Simulation summary

Task: estimate the transition-state theory on rev-vdW-DF2//r²SCAN+rVV10 result for the reaction C2H5O* + H2 → EtOH + H* at a full inhibitor layer of ethanol (bound by EtOH + OH* → C2H5O* + H2O; 3.4 per nm²) on amorphous SiO2 with 4.1 OH per nm² (1.45 nm² cell, gas at 10 Pa) (remark: r2SCAN+rVV10 missed its lab check on layers' densities and losses; one patch of a glass that a learned potential made; the saddle covers only part of the step; the slab has a lower form).
Answer: log10 of the net rate per site in s⁻¹, ignoring competing reactions (150 °C) -22.8, log10 of the net rate per site in s⁻¹, ignoring competing reactions (250 °C) -17.9, log10 of the net rate per site in s⁻¹, ignoring competing reactions (350 °C) -14.6 and log10 of the net rate per site in s⁻¹, ignoring competing reactions (450 °C) -12.2